Calculated properties

According to ωB97M-V//ωB97X-D3(BJ), the gas-phase dissociation SiBr(NMe2)3⁻ → SiBr(NMe2)2⁻ + NMe2 (remark: not checked against measurements; the ion is at best metastable; a dipole-bound anion wouldn't show in this basis) has a fragmentation energy at 0 K of 1.63 eV. At the ωB97M-V//ωB97X-D3(BJ) level, the gas-phase dissociation SiHBrI⁻ → SiBrI⁻ + H (remark: not checked against measurements) shows a fragmentation energy at 0 K of 3.18 eV. At the ωB97M-V//ωB97X-D3(BJ) level, the breakup of the free negative ion Hf(SiH$_{3}$)Cl$_{3}$⁻ into Hf(SiH$_{3}$)Cl$_{2}$ and Cl⁻ fragments (remark: not checked against measurements) shows a fragmentation energy at 0 K of 3.24 eV. According to ωB97M-V//ωB97X-D3(BJ), the gas-phase dissociation SiEtF⁻ → SiF + C2H5⁻ (remark: not checked against measurements) has a fragmentation energy at 0 K of 3.66 eV. At the ωB97M-V//ωB97X-D3(BJ) level, the unimolecular decomposition of isolated NO⁺ to N and O⁺ (remark: not checked against measurements; unsure, as CCSD(T) disagrees) shows a fragmentation energy at 0 K of 11.00 eV. At the ωB97M-V//ωB97X-D3(BJ) level, the gas-phase dissociation HfCp2⁻ → HfCp⁻ + Cp (remark: not checked against measurements; more diffuse functions might bind the anion more) shows a fragmentation energy at 0 K of 4.37 eV. According to ωB97M-V//ωB97X-D3(BJ), the gas-phase dissociation SiMeI2⁺ → SiMeI⁺ + I (remark: not checked against measurements) has a fragmentation energy at 0 K of 3.16 eV. According to ωB97M-V//ωB97X-D3(BJ), the gas-phase dissociation GeCl2(NEt2)⁻ → GeCl2⁻ + NEt2 (remark: not checked against measurements) has a fragmentation energy at 0 K of 2.79 eV. According to ωB97M-V//ωB97X-D3(BJ), the gas-phase reaction GaFBr$_{2}$⁻ → GaBr$_{2}$⁻ + F (remark: not checked against measurements) has a fragmentation energy at 0 K of 3.88 eV. According to ωB97M-V//ωB97X-D3(BJ), the gas-phase dissociation GeMe3I⁺ → GeMe3⁺ + I (remark: not checked against measurements) has a fragmentation energy at 0 K of 0.73 eV. According to ωB97M-V//ωB97X-D3(BJ), the gas-phase dissociation Ni(CO)3(py)⁺ → Ni(CO)2(py)⁺ + CO (py: pyridine) (remark: not checked against measurements; far from the other functionals; the double hybrid and the other functionals disagree) has a fragmentation energy at 0 K of 0.57 eV. At the ωB97M-V//ωB97X-D3(BJ) level, the reaction GeFI⁺(g) → GeI⁺(g) + F(g) (remark: not checked against measurements) shows a fragmentation energy at 0 K of 3.20 eV. According to ωB97M-V//ωB97X-D3(BJ), the gas-phase dissociation MoO2(acac)2⁺ → MoO2(acac)⁺ + acac (acac: acetylacetonato) (remark: not checked against measurements) has a fragmentation energy at 0 K of 2.21 eV. At the ωB97M-V//ωB97X-D3(BJ) level, the gas-phase dissociation Ta(NtBu)(NEtMe)3⁻ → Ta(NtBu)(NEtMe)2 + NEtMe⁻ (remark: not checked against measurements; the ion is at best metastable) shows a fragmentation energy at 0 K of 3.11 eV. According to ωB97M-V//ωB97X-D3(BJ), the reaction GeH$_{2}$(OH)$_{2}$⁺(g) → GeH(OH)$_{2}$⁺(g) + H(g) (remark: not checked against measurements) has a fragmentation energy at 0 K of 0.34 eV. At the ωB97M-V//ωB97X-D3(BJ) level, the gas-phase reaction NiHF⁻ → NiH⁻ + F (remark: not checked against measurements; a ground state's spin is unsure) shows a fragmentation energy at 0 K of 5.97 eV.